Simulation summary

formula, symmetry, system, theory, phonon thermal conductivity [W/m-K], κ_lat without phonon-isotope scattering [W/m-K], lattice thermal conductivity at a grain size of 100 nm [W/m-K], lattice contribution to the thermal diffusivity [mm²/s], constant-volume heat capacity [MJ/(m³ K)], mode-heat-capacity-weighted average anharmonic linewidth as a percentage of frequency
inverse spinel Ga2CuO4, Imma, absolute temperature 600 K, DFT (r2SCAN), 10, 10, 6.4, 2.7, 3.76, 3.0